DFT results

Crystal, Case, Functional, Remark, Quadrupole coupling C_Q of ⁶⁷Zn [MHz], Field-gradient asymmetry η
amorphous Ga-Zn mixed oxide with a molar Ga-to-Zn ratio of 1:5, "Zn atom (bonded to 5 O at 1.93 to 2.14 Å), pristine, quenched model 3", r2SCAN meta-GGA, such values missed their lab check; a learned potential made the glass, 6.6, 0.45